{"formula": "w-BN", "case": "+2% uniaxial strain along [11-20]", "xc": "PET-OMAD-S (machine-learned potential)", "E_strain [meV/atom]": 6.058, "uniaxial stress (tension positive) [GPa]": 16.18}
{"formula": "ZrSiO4", "sg": "F-43m", "xc": "DFT (PBEsol)", "lowest zone-centre optic mode frequency (negative when imaginary) [cm-1]": 49.18}
{"formula": "InBi", "sg": "P4/nmm", "case": "+1.5% biaxial strain in the (001) plane, other dimensions held", "xc": "DFT (PBE)", "average nearest-neighbor distance ⟨dNN⟩ [Å]": 3.185, "shortest In–X distance (X in the first shell) [Å]": 3.185, "maximum first-shell bond length around indium [Å]": 3.974}
{"formula": "Fe13Co3", "sg": "P4/mmm", "xc": "SevenNet-0 (machine-learned potential)", "V/N [Å³/atom]": 11.7}
{"formula": "Sn2GeSiO8", "sg": "Cmm2", "case": "-1.5% biaxial strain in the (010) plane", "xc": "DFT (PBE)", "V/N [Å³/atom]": 10.4}
{"formula": "Mo2Ir", "sg": "Fm-3m", "xc": "DFT (PBEsol)", "theoretical bandgap energy [eV]": 0.00}
{"formula": "elpasolite Cs2LiLaCl6", "xc": "SCAN", "theoretical smallest direct gap [eV]": 5.290}
{"formula": "Ir3AuAlB7", "sg": "Pm", "xc": "DFT (PBEsol)", "V/N [Å³/atom]": 10.5}
{"formula": "ZrOS", "sg": "P213", "case": "+1.5% biaxial strain in the (001) plane", "xc": "HSE06@PBE", "theoretical smallest direct gap [eV]": 4.411}
{"formula": "PbSnSTe", "sg": "C2/m", "xc": "HSE06@PBE", "theoretical smallest direct gap [eV]": 0.442}
{"formula": "Co5Rh", "sg": "Pmm2", "xc": "DFT (PBE)", "lowest zone-centre optic mode frequency (negative when imaginary) [cm-1]": 72.48}
{"formula": "Ta3NbO10", "sg": "Amm2", "case": "+1.5% uniaxial strain along [100], other dimensions held", "xc": "DFT (PBEsol)", "electron effective mass [m_0]": 0.82}